Simulation summary

| Compound | System | Functional | Si-N distance (bond to the leaving group) [Å] | Magnitude of the imaginary frequency [cm-1] |
|---|---|---|---|---|
| SiF3-N(SiH3)2 cluster model of silicon nitride at the third transition state of Si–N cleavage by OH⁻(aq) | 6 further explicit waters, etchant at 1 mol/L, associative path; at this point: 3 H transfers | B3LYP-D4/C-PCM | 1.921 | 576 |